DFT results

Compound  Symmetry  Method  Remark  ΔH<sub>f</sub> [eV/atom]
strontium pyrotantalate (Sr<sub>2</sub>Ta<sub>2</sub>O<sub>7</sub>)  #63  WC  doubtful: it includes the strain energy of another functional's geometry  -3.27
SrSiF  R-3m  DFT-LDA  -  -2.45
Ir<sub>5</sub>CuAl<sub>4</sub>  #123  optB88-vdW  doubtful: it includes the strain energy of another functional's geometry  -0.76
Hf2TaZrS8  P3m1  HSE06 hybrid DFT  doubtful: it includes the strain energy of another functional's geometry  -1.56
ordered Mg<sub>0.6</sub>Zn<sub>0.4</sub>Se<sub>0.4</sub>Te<sub>0.6</sub>  #44  PET-OMat-S (machine-learned potential)  -  -0.79
AuCu<sub>4</sub>NiSn<sub>2</sub>  #38  r2SCAN meta-GGA  doubtful: it includes the strain energy of another functional's geometry  0.02
ordered Ba<sub>1.5</sub>Ca<sub>0.5</sub>Ti<sub>2</sub>O<sub>5</sub>  #139  rMS-RPBEl  doubtful: it includes the strain energy of another functional's geometry  -2.71
Pt<sub>2</sub>FeSi  #69  DFT (PBEsol)  -  -0.49
Hf<sub>2</sub>RuGe  #11  HSE06 hybrid DFT  -  -0.74
LuScNb<sub>2</sub>Si<sub>2</sub>  #46  HSE06 hybrid DFT  doubtful: it includes the strain energy of another functional's geometry  -0.72
Pt<sub>10</sub>NiPd  #10  mBEEF  doubtful: it includes the strain energy of another functional's geometry  -0.01
Sr8AgN4  R-3m, rhombohedral  DFT (PBEsol)  -  -0.58